{"formula": "F interface diffusion at the Ir(111) ∥ TaN(0001) CSL interface (WC-type TaN, Ta termination)", "case": "lattices matched 16:13 by surface cells, in-plane rotation 13.9°, TaN lattice strained to fit by 2.7% and 2.7%", "xc": "DFT (r2SCAN)", "remark": "this method missed its lab check; an idealized interface", "Em(F_i) along [1̄01] [eV]": 3.75, "Em(F_i) along [12̄1] [eV]": 3.75}
{"formula": "NH₂- and H-covered AlN(101̄0), each outermost Al bearing one NH₂ and each outermost N one H", "case": "reaction N-H* + SiCl4 → N-SiCl3* + HCl (first ligand exchange), A = 0.93 nm² per surface cell", "xc": "r²SCAN+rVV10", "remark": "the saddle may be that of another motion", "zero-point correction to Ea from the adsorbed state [eV]": -0.04, "zero-point vibrational energy (ZPVE) correction to the TS energy, relative to the separated reactants [eV]": 0.04}
{"formula": "clean MgO(100)", "case": "surface Mg atom (bonded to 5 O, and to C of the adsorbate; level with the adsorbate-free surface's top heavy atom) beside intact adsorbed hexafluoroacetylacetone (enol), coverage = 0.71/nm2", "xc": "r²SCAN+rVV10", "remark": "at best metastable, as a reacted form is lower; a bond of the surface opens", "smallest bond length d(Mg–O) [Å]": 2.00, "longest Mg–O bond [Å]": 2.27, "distance from surface Mg to the bonded C atom of the adsorbate [Å]": 2.39}
{"formula": "surface step MoO₂Br₂* + SiI₃* → MoO₂Br* + SiBrI₃* at MoSi₂(110) in its tetragonal phase with mixed Mo/Si termination", "xc": "RPBE//rev-vdW-DF2", "remark": "this method puts whole depositions too far uphill", "energy of reaction with all species adsorbed separately [eV]": 0.64}
{"formula": "α-cristobalite SiO₂(101) with a single-silanol density of 4.9 nm⁻²", "case": "reaction OH* + phenol → OPh* + H2O (surface group's replacement), in-plane supercell area of 1.63 nm²", "xc": "HSE06-D3(BJ)//r²SCAN+rVV10 with a ωB97M-V cluster correction", "remark": "not checked against measurements", "energy of adsorption of the unreacted species (exothermic taken as negative) [eV]": -1.01, "overall reaction energy ΔE (isolated reactants → isolated products) [eV]": -0.15, "relative energy of the adsorbed product state before desorption (separated reactants = 0) [eV]": -0.54, "E_des of the gas-phase product [eV]": 0.39}
{"formula": "3C-GaP", "case": "Sn dopant on a P site, charge 0, spin 1/2, about C1 symmetry, nucleus: P with 4 Ga at 2.33 to 2.37 Å, 3.97 Å from the atom with the most spin", "xc": "DD-PBE0 on HSE06 geometries", "spin-up minus spin-down electron count in the atom's Voronoi cell [electrons]": 0.033}
{"formula": "amorphous Ga-Zn mixed oxide with a molar Ga-to-Zn ratio of 1:5", "case": "O atom (bonded to 4 Zn; 3.39 Å from the defect) at an O vacancy holding one H (charge -1; as H on metal; the missing O was bonded to 4 Zn; nearest metals Zn at 1.9 Å, Zn at 2.0 Å, Zn at 2.1 Å, Zn at 2.2 Å and Zn at 3.4 Å)", "xc": "DFT (r2SCAN)", "remark": "not checked against measurements; a learned potential made the glass; it may ionize in a larger cell; metals trap two of the electrons, and in HSE06 such forms are almost never as stable as charge +1; without the cell's charged background, about 0.2 eV higher per unit of positive charge; with the core hole its sign may differ", "O 1s binding energy shift without final-state effects, relative to the O average in the defect-free film [eV]": -0.10, "initial-state contribution to the O 1s binding energy shift, referenced to the same atom with no defect present [eV]": -0.15}
{"formula": "amorphous In-Ga mixed oxide with a molar In-to-Ga ratio of 1:5", "case": "Ga atom (bonded to 4 O; 3.16 Å from the defect) at an O vacancy holding two H (charge +2; as one H on metal and a hydroxyl; the missing O was bonded to 1 In and 2 Ga; nearest metals Ga at 1.8 Å, Ga at 1.9 Å, In at 2.5 Å, Ga at 3.2 Å and Ga at 3.6 Å)", "xc": "DFT (r2SCAN)", "remark": "such values missed their lab check; a learned potential made the glass", "⁷¹Ga C_Q [MHz]": -19.6, "electric field gradient asymmetry parameter": 0.38}